{"compound": "(10-1)-oriented C6 Ti1 V5 surface", "space_group": "No. 12", "method": "DFT (r2SCAN)", "work function Φ [eV]": 4.1}
{"compound": "(101)-oriented Cu1 Ir2 Y2 surface", "space_group": "No. 71", "method": "DFT (r2SCAN)", "work function Φ [eV]": 3.0}
{"compound": "(111)-oriented Co2 Sn1 Ti1 surface", "space_group": "No. 123", "method": "DFT (r2SCAN)", "work function Φ [eV]": 4.1}
{"compound": "(001)-oriented Ge1 Pr1 Sc1 surface", "space_group": "No. 139", "method": "DFT (r2SCAN)", "work function Φ [eV]": 2.4}
{"compound": "PtCu3", "space_group": "Pm-3m", "system": "(111) surface", "method": "DFT (r2SCAN)", "work function Φ [eV]": 5.0}
{"compound": "(0001)-oriented Au2 La1 surface", "space_group": "No. 191", "method": "DFT (r2SCAN)", "work function Φ [eV]": 3.9}
{"compound": "TaNiB2", "space_group": "Pnma", "system": "(001) surface, no spin", "method": "r²SCAN+rVV10", "work function Φ [eV]": 4.9}
{"compound": "(11-21)-oriented Pd3 Sr1 Zn2 surface", "space_group": "No. 191", "method": "DFT (r2SCAN)", "work function Φ [eV]": 3.7}